First-principles data

Compound, Space group, Theory, Density [g/cm³], Cohesive energy [eV/atom]
NaP, P212121, r2SCAN meta-GGA, 2.11, 2.74